* orthorhombic Al₄NAs₃ (Amm2, no. 38): DFT (LDA) density of states within about 0.2 eV of the Fermi level 0.118 states/eV per atom
* Ti3Pd5 (P4/mmm), +2.4% uniaxial strain along [100]: SOGGA density of states within about 0.2 eV of the Fermi level 0.690 states/eV per atom, energy relative to the unstrained cell 1.004 meV/atom, uniaxial stress, positive in tension 0.503 GPa
* orthorhombic YNi₂Zn (Pmma, no. 51): DFT-HSE06 density of states within about 0.2 eV of the Fermi level 0.412 states/eV per atom
* tetragonal CdCuZn₂Se₄ (I-42m, no. 121), fixed MgCuZn₂Se₄ cell: DFT-HSE06 density of states within about 0.2 eV of the Fermi level 0.455 states/eV per atom